Mg2ZrO4 (C2/m) | DD-RSH-CAM with spin-orbit coupling | theoretical excess of the least direct gap over the band gap by DD-RSH-CAM: 0.00 eV